Simulation summary

Within r2SCAN meta-GGA, Sc2Mn3Ir (C2/m) is found to have a mean Bader atomic volume of scandium of 11.4 Å3, a mean Bader atomic volume of manganese of 16.1 Å3 and a mean Bader atomic volume of iridium of 26.4 Å3.

Within r2SCAN+rVV10, Hg3ReF6 (C2/m, monoclinic) is found to have a mean Bader atomic volume of mercury of 22.6 Å3, a mean Bader atomic volume of rhenium of 10.1 Å3 and a mean Bader atomic volume of fluorine of 14.2 Å3.

Within r2SCAN meta-GGA, C15 TaCo2 (Fd-3m, cubic) is found to have a mean Bader atomic volume of tantalum of 14.6 Å3 and a mean Bader atomic volume of cobalt of 12.0 Å3.

Ca12Ag6Al (Im-3, cubic) was studied in r2SCAN meta-GGA, where its mean Bader atomic volume of calcium equals 19.1 Å3, its mean Bader atomic volume of silver equals 45.0 Å3 and its mean Bader atomic volume of aluminum equals 72.6 Å3.

Within r2SCAN meta-GGA, NbVMo6 (Amm2, orthorhombic) is found to have a mean Bader atomic volume of niobium of 14.2 Å3, a mean Bader atomic volume of vanadium of 11.0 Å3 and a mean Bader atomic volume of molybdenum of 16.6 Å3.

La2AgSe (Cmcm, orthorhombic) was studied in r2SCAN+rVV10, where its mean Bader atomic volume of lanthanum equals 25.3 Å3, its mean Bader atomic volume of silver equals 31.6 Å3 and its mean Bader atomic volume of selenium equals 32.6 Å3.

Within r2SCAN+rVV10, K2LiCrSe4 (Fddd, orthorhombic) is found to have a mean Bader atomic volume of potassium of 21.9 Å3, a mean Bader atomic volume of lithium of 3.6 Å3, a mean Bader atomic volume of chromium of 11.3 Å3 and a mean Bader atomic volume of selenium of 39.7 Å3.

Sr3MgP (Pm-3m, cubic) was studied in r2SCAN+rVV10, where its mean Bader atomic volume of strontium equals 26.2 Å3, its mean Bader atomic volume of magnesium equals 82.3 Å3 and its mean Bader atomic volume of phosphorus equals 44.5 Å3.

CrTa2Se2S4 (R3m, rhombohedral) was studied in r2SCAN+rVV10, where its mean Bader atomic volume of chromium equals 10.2 Å3, its mean Bader atomic volume of tantalum equals 12.6 Å3, its mean Bader atomic volume of selenium equals 25.3 Å3 and its mean Bader atomic volume of sulfur equals 23.3 Å3.

TiCu5In2 (P4/mmm) was studied in r2SCAN meta-GGA, where its mean Bader atomic volume of titanium equals 10.9 Å3, its mean Bader atomic volume of copper equals 14.0 Å3 and its mean Bader atomic volume of indium equals 17.5 Å3.

Within r2SCAN meta-GGA, Cs8Au5I (I-4) is found to have a mean Bader atomic volume of cesium of 41.7 Å3, a mean Bader atomic volume of gold of 52.4 Å3 and a mean Bader atomic volume of iodine of 58.5 Å3.

pyrochlore Y2Mn2O7 was studied in r2SCAN+U, where its mean Bader atomic volume of yttrium equals 11.8 Å3, its mean Bader atomic volume of manganese equals 6.8 Å3 and its mean Bader atomic volume of oxygen equals 12.1 Å3.

V6Rh5Pd (Pm, monoclinic) was studied in r2SCAN meta-GGA, where its mean Bader atomic volume of vanadium equals 9.8 Å3, its mean Bader atomic volume of rhodium equals 17.3 Å3 and its mean Bader atomic volume of palladium equals 17.2 Å3.

Within r2SCAN meta-GGA, LaPd2Al2 (I4/mmm) is found to have a mean Bader atomic volume of lanthanum of 22.5 Å3, a mean Bader atomic volume of palladium of 26.0 Å3 and a mean Bader atomic volume of aluminum of 12.8 Å3.

Within r2SCAN meta-GGA, V12FeSn3 (Pmmm, orthorhombic) is found to have a mean Bader atomic volume of vanadium of 12.5 Å3, a mean Bader atomic volume of iron of 16.5 Å3 and a mean Bader atomic volume of tin of 21.6 Å3.

Within r2SCAN meta-GGA, CrFeRuGe (F-43m, cubic) is found to have a mean Bader atomic volume of chromium of 9.5 Å3, a mean Bader atomic volume of iron of 11.5 Å3, a mean Bader atomic volume of ruthenium of 16.0 Å3 and a mean Bader atomic volume of germanium of 12.8 Å3.

Within r2SCAN meta-GGA, Bi3AuO7 (C222_1, orthorhombic) is found to have a mean Bader atomic volume of bismuth of 17.5 Å3, a mean Bader atomic volume of gold of 13.1 Å3 and a mean Bader atomic volume of oxygen of 13.5 Å3.

PrNi12B6 (Cmc2_1, orthorhombic) was studied in r2SCAN meta-GGA, where its mean Bader atomic volume of praseodymium equals 18.6 Å3, its mean Bader atomic volume of nickel equals 10.5 Å3 and its mean Bader atomic volume of boron equals 7.8 Å3.

C7H7LiO4 (P2_1/c, monoclinic) was studied in r2SCAN+rVV10, where its mean Bader atomic volume of lithium equals 3.1 Å3, its mean Bader atomic volume of hydrogen equals 4.6 Å3, its mean Bader atomic volume of carbon equals 10.1 Å3 and its mean Bader atomic volume of oxygen equals 17.9 Å3.

ScNbMo14 (Cmmm, orthorhombic) was studied in r2SCAN meta-GGA, where its mean Bader atomic volume of scandium equals 9.7 Å3, its mean Bader atomic volume of niobium equals 15.0 Å3 and its mean Bader atomic volume of molybdenum equals 16.5 Å3.

C15 NbCo2 was studied in r2SCAN meta-GGA, where its mean Bader atomic volume of niobium equals 14.3 Å3 and its mean Bader atomic volume of cobalt equals 12.3 Å3.

CaPd2Sn2 (P4/nmm, tetragonal) was studied in r2SCAN meta-GGA, where its mean Bader atomic volume of calcium equals 15.2 Å3, its mean Bader atomic volume of palladium equals 24.1 Å3 and its mean Bader atomic volume of tin equals 24.0 Å3.

Y3AsO7 (Cmcm) was studied in r2SCAN meta-GGA, where its mean Bader atomic volume of yttrium equals 12.2 Å3, its mean Bader atomic volume of arsenic equals 6.2 Å3 and its mean Bader atomic volume of oxygen equals 13.4 Å3.

Within r2SCAN+rVV10, AgHg2I5 (P1, triclinic) is found to have a mean Bader atomic volume of silver of 24.7 Å3, a mean Bader atomic volume of mercury of 26.6 Å3 and a mean Bader atomic volume of iodine of 46.1 Å3.